First-principles data

Crystal; Space group; Method; Result
Pd2BiTe; Pbcm; r²SCAN; "width of hyperbolic range 0.00 eV; mean interband ε2 from 800 to 2500 nm 62"
K3CdZn2F9; P-3m1; HSE06; calculated band gap 5.81 eV
Ti6CON; P42nm; r²SCAN; "colour CIELAB (L*) 76; colour CIELAB (a*) 0.00; colour CIELAB (b*) 1; colour CIELAB (C*) 1"
CaPd2Si2; I4/mmm; r²SCAN; "mean Bader charge (Ca) 1.42 e; mean Bader charge (Pd) -0.80 e; mean Bader charge (Si) 0.09 e"
AgBi2TaO6; P21/c; r²SCAN; "mean Bader basin volume (Ag) 19.8 Å³; mean Bader basin volume (Bi) 18.4 Å³; mean Bader basin volume (Ta) 9.1 Å³; mean Bader basin volume (O) 13.6 Å³"
Fe5Zn2Al; I4/mmm; r²SCAN; "mean Bader basin volume (Fe) 13.2 Å³; mean Bader basin volume (Zn) 12.7 Å³; mean Bader basin volume (Al) 7.8 Å³"
Rb3Mn2PdCl9; P-3m1; r²SCAN+U+rVV10; distance to the next valence band of its spin 0.00 eV
CuInVO5; P21/c; r²SCAN; volume 12.4 Å³/atom